First-principles data

crystal; symmetry; theory; computed E_gap [eV]
AgNO3; R3m; hybrid DFT (HSE06); 3.39
Au3PbBi2; P-6m2; DFT (r2SCAN); 0.00